Calculated properties

When Sr3Ti5O12 in C2/c, No. 15 is calculated with r2SCAN+U, the mean Bader charge (Sr) is 1.62 e, the mean Bader charge (Ti) is 2.19 e and the mean Bader charge (O) is -1.32 e.

We ran r2SCAN+U shifted to the HSE06 gap on Mg2FeO2(BO3) ludwigite and found that its onset of direct absorption at 1 per μm is 3.87 eV, its calculated onset above band gap is 0.85 eV, its onset of direct absorption at 10 per μm is 4.38 eV, its direct absorption at 589 nm is 0.00 per μm and its efficiency of an ideal solar cell 0.5 μm thick by direct absorption is 0.4 %.